Calculated properties

Crystal, Symmetry, Theory, ρ × λ (worst axis) [×10⁻¹⁶ Ω m²]
orthorhombic TmAlSi, "Cmcm, no. 63", r²SCAN, 31.6
orthorhombic ZrTi₄Ga₂, "Cmmm, no. 65", r²SCAN, 53.9
monoclinic Ag₅Ge₂Te₇, "C2, no. 5", r²SCAN+rVV10, 79.8
monoclinic Ti₅TaC₃, "C2/m, no. 12", r²SCAN, 19.1